DFT results

Formula	Space group	Theory	Remark	Result	experiment
olivine-type Mg₂SiS₄	-	r²SCAN	-	hydrostatic pressure coefficient of the energy gap -1.9 meV/GPa; theoretical derivative of the band gap with respect to ln V 0.11 eV; theoretical hydrostatic deformation potential of the lowest direct gap (dE/d ln V) 0.11 eV; bulk modulus −V(∂P/∂V) 59.2 GPa	-
K₂Mn(SeO₃)₂	#166	r2SCAN+U	-	hydrostatic pressure coefficient of the energy gap -74.5 meV/GPa; theoretical derivative of the band gap with respect to ln V 3.90 eV; theoretical hydrostatic deformation potential of the lowest direct gap (dE/d ln V) 4.14 eV; fractional change in magnetic moment per fractional change in volume 0.01; bulk modulus −V(∂P/∂V) 52.3 GPa	-
orthorhombic ruthenium ditelluride	-	r²SCAN	-	hydrostatic pressure coefficient of the energy gap 9.5 meV/GPa; theoretical derivative of the band gap with respect to ln V -1.09 eV; theoretical hydrostatic deformation potential of the lowest direct gap (dE/d ln V) -1.80 eV; bulk modulus −V(∂P/∂V) 115 GPa	-
Al₄Sb₂O₉	#55	r²SCAN	-	hydrostatic pressure coefficient of the energy gap -22.6 meV/GPa; theoretical derivative of the band gap with respect to ln V 2.81 eV; theoretical hydrostatic deformation potential of the lowest direct gap (dE/d ln V) 3.68 eV; bulk modulus −V(∂P/∂V) 124 GPa	-
Pa₂TeO₈	#12	r²SCAN	-	hydrostatic pressure coefficient of the energy gap 13.8 meV/GPa; theoretical derivative of the band gap with respect to ln V -2.06 eV; bulk modulus −V(∂P/∂V) 150 GPa	-
SrCu₂GeS₄	#31	r²SCAN	-	hydrostatic pressure coefficient of the energy gap 60.7 meV/GPa; theoretical derivative of the band gap with respect to ln V -3.58 eV; theoretical hydrostatic deformation potential of the lowest direct gap (dE/d ln V) -3.59 eV; bulk modulus −V(∂P/∂V) 58.9 GPa	-
Ge₄Se₃S	#2	r2SCAN+rVV10	-	hydrostatic pressure coefficient of the energy gap -58.5 meV/GPa; theoretical derivative of the band gap with respect to ln V 1.51 eV; theoretical hydrostatic deformation potential of the lowest direct gap (dE/d ln V) 1.51 eV; bulk modulus −V(∂P/∂V) 25.9 GPa	-
SmBS₃	#33	r²SCAN	4f levels left out	hydrostatic pressure coefficient of the energy gap -0.9 meV/GPa; theoretical derivative of the band gap with respect to ln V 0.05 eV; theoretical hydrostatic deformation potential of the lowest direct gap (dE/d ln V) 1.03 eV; bulk modulus −V(∂P/∂V) 59.3 GPa	-
InTiMoO₆	#102	r2SCAN+U	-	hydrostatic pressure coefficient of the energy gap -2.0 meV/GPa; theoretical derivative of the band gap with respect to ln V 0.45 eV; theoretical hydrostatic deformation potential of the lowest direct gap (dE/d ln V) 0.58 eV; fractional change in magnetic moment per fractional change in volume 0.48; bulk modulus −V(∂P/∂V) 219 GPa	-
Ba2MnTe3	Pnma	r2SCAN+rVV10	-	hydrostatic pressure coefficient of the energy gap -72.5 meV/GPa; theoretical derivative of the band gap with respect to ln V 2.42 eV; theoretical hydrostatic deformation potential of the lowest direct gap (dE/d ln V) 2.42 eV; fractional change in magnetic moment per fractional change in volume 0.09; bulk modulus −V(∂P/∂V) 33.4 GPa	-
Ba₂PdF₆	#64	r²SCAN	-	hydrostatic pressure coefficient of the energy gap 13.1 meV/GPa; theoretical derivative of the band gap with respect to ln V -0.79 eV; theoretical hydrostatic deformation potential of the lowest direct gap (dE/d ln V) -0.62 eV; bulk modulus −V(∂P/∂V) 60.2 GPa	-
BaPt(BO3)2	R-3	r²SCAN	-	hydrostatic pressure coefficient of the energy gap 16.4 meV/GPa; theoretical derivative of the band gap with respect to ln V -1.90 eV; theoretical hydrostatic deformation potential of the lowest direct gap (dE/d ln V) -2.33 eV; bulk modulus −V(∂P/∂V) 115 GPa	-
chalcopyrite zinc tin nitride	-	r²SCAN	-	hydrostatic pressure coefficient of the energy gap 16.0 meV/GPa; theoretical derivative of the band gap with respect to ln V -2.42 eV; theoretical hydrostatic deformation potential of the lowest direct gap (dE/d ln V) -2.42 eV; bulk modulus −V(∂P/∂V) 151 GPa	-
HgZnS₂	#160	r²SCAN	-	hydrostatic pressure coefficient of the energy gap 31.0 meV/GPa; theoretical derivative of the band gap with respect to ln V -2.03 eV; theoretical hydrostatic deformation potential of the lowest direct gap (dE/d ln V) -2.03 eV; bulk modulus −V(∂P/∂V) 65.6 GPa	-
RbBi	#14	r2SCAN+rVV10	-	hydrostatic pressure coefficient of the energy gap 52.7 meV/GPa; theoretical derivative of the band gap with respect to ln V -0.63 eV; theoretical hydrostatic deformation potential of the lowest direct gap (dE/d ln V) -1.40 eV; bulk modulus −V(∂P/∂V) 11.9 GPa	-
CrTiF₆	#12	r2SCAN+U	-	hydrostatic pressure coefficient of the energy gap 22.0 meV/GPa; theoretical derivative of the band gap with respect to ln V -0.94 eV; theoretical hydrostatic deformation potential of the lowest direct gap (dE/d ln V) -1.26 eV; fractional change in magnetic moment per fractional change in volume 0.01; bulk modulus −V(∂P/∂V) 42.8 GPa	-
Ba₅V₅O₁₄	#12	r2SCAN+U	-	hydrostatic pressure coefficient of the energy gap -29.0 meV/GPa; theoretical derivative of the band gap with respect to ln V 2.83 eV; fractional change in magnetic moment per fractional change in volume -0.06; bulk modulus −V(∂P/∂V) 97.5 GPa	-
Ag₂Te₂S₅	#46	r2SCAN+rVV10	-	hydrostatic pressure coefficient of the energy gap -15.0 meV/GPa; theoretical derivative of the band gap with respect to ln V 0.40 eV; bulk modulus −V(∂P/∂V) 26.9 GPa	-
FeV2O5	Cmcm	r2SCAN+U	-	hydrostatic pressure coefficient of the energy gap -3.6 meV/GPa; theoretical derivative of the band gap with respect to ln V 0.68 eV; theoretical hydrostatic deformation potential of the lowest direct gap (dE/d ln V) 0.83 eV; fractional change in magnetic moment per fractional change in volume 0.27; bulk modulus −V(∂P/∂V) 189 GPa	-
BaCl₂·2H₂O	#14	r²SCAN	-	hydrostatic pressure coefficient of the energy gap 131 meV/GPa; theoretical derivative of the band gap with respect to ln V -4.11 eV; theoretical hydrostatic deformation potential of the lowest direct gap (dE/d ln V) -4.11 eV; bulk modulus −V(∂P/∂V) 31.3 GPa	-
cubic holmium sesquioxide	-	r²SCAN	4f levels left out	hydrostatic pressure coefficient of the energy gap 26.4 meV/GPa; theoretical derivative of the band gap with respect to ln V -4.21 eV; theoretical hydrostatic deformation potential of the lowest direct gap (dE/d ln V) -4.39 eV; bulk modulus −V(∂P/∂V) 160 GPa	bulk modulus = 134 GPa (293 K)
CaSnB₂S₆	#148	r²SCAN	-	hydrostatic pressure coefficient of the energy gap 20.4 meV/GPa; theoretical derivative of the band gap with respect to ln V -1.08 eV; theoretical hydrostatic deformation potential of the lowest direct gap (dE/d ln V) -2.37 eV; bulk modulus −V(∂P/∂V) 53.0 GPa	-
Na₂LiP₃O₉·4H₂O	#2	r²SCAN	-	hydrostatic pressure coefficient of the energy gap 98.8 meV/GPa; theoretical derivative of the band gap with respect to ln V -2.97 eV; theoretical hydrostatic deformation potential of the lowest direct gap (dE/d ln V) -3.33 eV; bulk modulus −V(∂P/∂V) 30.0 GPa	-
C₁₂H₈MnN₂O₄	#15	r2SCAN+rVV10	-	hydrostatic pressure coefficient of the energy gap -131 meV/GPa; theoretical derivative of the band gap with respect to ln V 2.17 eV; theoretical hydrostatic deformation potential of the lowest direct gap (dE/d ln V) 2.18 eV; fractional change in magnetic moment per fractional change in volume -0.01; bulk modulus −V(∂P/∂V) 16.6 GPa	-
Pb₄P₆N₁₂S	#217	r²SCAN	-	hydrostatic pressure coefficient of the energy gap -16.5 meV/GPa; theoretical derivative of the band gap with respect to ln V 2.56 eV; bulk modulus −V(∂P/∂V) 155 GPa	-
barium copper tin sulfide	#5	r²SCAN	-	hydrostatic pressure coefficient of the energy gap 36.2 meV/GPa; theoretical derivative of the band gap with respect to ln V -1.32 eV; theoretical hydrostatic deformation potential of the lowest direct gap (dE/d ln V) -2.22 eV; bulk modulus −V(∂P/∂V) 36.3 GPa	-
TeSe₂	#1	r2SCAN+rVV10	-	hydrostatic pressure coefficient of the energy gap -56.6 meV/GPa; theoretical derivative of the band gap with respect to ln V 1.01 eV; theoretical hydrostatic deformation potential of the lowest direct gap (dE/d ln V) 0.64 eV; bulk modulus −V(∂P/∂V) 17.9 GPa	-
(VO)2P2O7	Pbcn	r2SCAN+U	-	hydrostatic pressure coefficient of the energy gap -36.1 meV/GPa; theoretical derivative of the band gap with respect to ln V 2.28 eV; theoretical hydrostatic deformation potential of the lowest direct gap (dE/d ln V) 2.24 eV; fractional change in magnetic moment per fractional change in volume 0.26; bulk modulus −V(∂P/∂V) 63.2 GPa	-
Na₂Mg₂P₃O₉N	#198	r²SCAN	-	hydrostatic pressure coefficient of the energy gap 86.4 meV/GPa; theoretical derivative of the band gap with respect to ln V -6.41 eV; theoretical hydrostatic deformation potential of the lowest direct gap (dE/d ln V) -6.36 eV; bulk modulus −V(∂P/∂V) 74.2 GPa	-
CaHfO3	Cmcm	r²SCAN	-	hydrostatic pressure coefficient of the energy gap 7.6 meV/GPa; theoretical derivative of the band gap with respect to ln V -1.30 eV; theoretical hydrostatic deformation potential of the lowest direct gap (dE/d ln V) -1.30 eV; bulk modulus −V(∂P/∂V) 171 GPa	-
MgAl₂B₂₈	#8	r²SCAN	-	hydrostatic pressure coefficient of the energy gap -6.4 meV/GPa; theoretical derivative of the band gap with respect to ln V 1.20 eV; theoretical hydrostatic deformation potential of the lowest direct gap (dE/d ln V) 1.56 eV; bulk modulus −V(∂P/∂V) 187 GPa	-
Ca₃GeSi₂O₉	#2	r²SCAN	-	hydrostatic pressure coefficient of the energy gap 35.7 meV/GPa; theoretical derivative of the band gap with respect to ln V -3.36 eV; theoretical hydrostatic deformation potential of the lowest direct gap (dE/d ln V) -3.90 eV; bulk modulus −V(∂P/∂V) 94.1 GPa	-